Computed values

Task: estimate the r²SCAN result for tetragonal MgInGaS₄ [I4̄].
Answer: hole eff. mass (ab plane) 1.1 m₀ and c-axis hole effective mass 1.5 m₀

Q: What does r²SCAN give for orthorhombic HfTi₂O [Cmmm]?
A: The compression modulus is 161 GPa.

Q: What does r2SCAN+rVV10 give for Cd2MnTe3 [P3m1]?
A: The mean Cd Bader volume is 24.3 Å3, the mean Mn Bader volume is 17.7 Å3 and the mean Te Bader volume is 44.7 Å3.

Task: estimate the r²SCAN result for orthorhombic HfTi₅Rh₆ [Immm].
Answer: ΔEf -0.8 eV atom⁻¹